Simulation summary

At the r2SCAN level, Rh₇Sn [Fm-3m, no. 225] shows a Drude plasma frequency of 6.71 eV, a Fermi velocity v_F (rms) of 5.04 ×10⁵ m/s and a bulk resistivity × electron mean free path of 5.76 ×10⁻¹⁶ Ω m².
According to r2SCAN+rVV10, Y8SiAs3Te4 [R-3m] has a R at λ = 450 nm of 32 %, a R at λ = 550 nm of 29 %, a R at λ = 633 nm of 30 % and a R at λ = 650 nm of 30 %.
At the r2SCAN+rVV10 level, W₂TeSe₃ [Pm, no. 6] shows a bulk modulus B_0 of 45 GPa.
At the HSE06 level, K₃Pd₂O₄ [Cmcm, no. 63] shows a size of the largest magnetic moment inside any palladium atomic sphere of 0.32 μB and a size of the largest magnetic moment inside any oxygen atomic sphere of 0.12 μB.
According to r2SCAN, AuInGeS3 [Cmcm] has an electronic band gap at the r2SCAN level without SOC of 0.91 eV.
At the r2SCAN level, Ag₃Zn [Pmmn, no. 59] shows a nearest-neighbour spacing d(Ag–Ag) of 2.81 angstrom and a shortest Ag–Zn bond length of 2.83 angstrom.
According to r2SCAN, BaRh₂Si [Pmmn, no. 59] has a shortest Rh–Si bond length of 2.43 angstrom and a shortest Ba–Rh bond length of 3.11 angstrom.
At the r2SCAN level, Na(O2)4 [R-3m] shows a number of electrons in occupied 2p states per O atom of 3.9 and an occupied O 2p band centre relative to E_F of -6.42 eV.
According to r2SCAN, Sc3Zr2Ag [P4/mmm] has a number of electrons in occupied 3d states per Sc atom of 1.8, an occupied Sc 3d band centre relative to E_F of -1.07 eV, a number of electrons in occupied 4d states per Zr atom of 3.3, an occupied Zr 4d band centre relative to E_F of -1.05 eV, a number of electrons in occupied 4d states per Ag atom of 9.8 and an occupied Ag 4d band centre relative to E_F of -5.20 eV.
At the r2SCAN+U level, ZnNiTi(PO₄)₃ [R3c, no. 161] shows a magnitude of the Ni quadrupole coupling constant of 6.10 MHz, a position of the highest-frequency peak in the nickel NQR spectrum of 3.48 MHz, a titanium electric field gradient (V_zz) of 0.27 ×10²¹ V/m², an EFG asymmetry (Ti) of 0.29, a magnitude of the Ti quadrupole coupling constant of 1.61 MHz and a position of the highest-frequency peak in the titanium NQR spectrum of 0.342 MHz.
According to r2SCAN, Sc₄ZrAl [Cmmm, no. 65] has a bulk modulus B_0 of 67 GPa.
According to r2SCAN+rVV10, LaNCl₃ [P-1, no. 2] has an average Bader volume of La of 20.7 Å3, an average Bader volume of N of 17.6 Å3 and an average Bader volume of Cl of 32.7 Å3.